Simulation summary

the gas-phase reaction CoCp(CO)2 + SiH(OSiH3)3 → CoH(CO)2 + Si(OSiH3)3(cyclo[CHCHCHCHCH]), second reactant: a molecular model of a hydride; surface modeled: silica by ωB97M-V//ωB97X-D3(BJ) (remark: not checked against measurements; the saddle lies below the separated products) => enthalpic barrier at 298 K from infinitely separated reactants along the triplet reaction path 123.6 kJ mol⁻¹
an O vacancy with 2 N in place of 2 O beside it near the interface of amorphous Al2O3 on amorphous SiO2, 1.2 Å into the amorphous Al2O3 from interface 1 by r²SCAN (remark: one site in one model; shallow levels aren't counted; includes a wider rearrangement of the stack) => energetically favored charge state with the Fermi level at the top of the valence band of amorphous Al2O3 1 e, stable defect charge for the Fermi level at the bottom of the conduction band of amorphous Al2O3 -4 e
adsorbate-free Cu (100) facet, Mo atom (bonded to 2 O and 2 Cl, and to Cu of the surface) of intact adsorbed MoO2Cl2, coverage 0.99 per nm² by PBEsol ΔSCF on r2SCAN+rVV10 geometries (remark: its lab check passed, but had no case like this; its calibration, in a metal, may not carry over; at best metastable, as a reacted form is lower; less sure for a transition metal in a compound) => binding energy of the Mo 3d5/2 photoemission line (zero at the Fermi level, calibrated using one measured line) 229.49 eV
SiO2 (silicon(IV) oxide) (P41212, No. 92), (001)-oriented surface, α-cristobalite structure, 20.7 Å slab, cut between atomic planes 0.79 Å apart, with O outermost on both sides, reconstructed in a cell of 4.97 × 9.94 Å, for the O atom 1.04 Å below the outermost atom by r²SCAN (remark: may depend on the slab's thickness; the slab may have begun to change phase, so it may depend on the thickness) => Bader charge -1.62 e, shortest O-Si interatomic distance 1.597 Å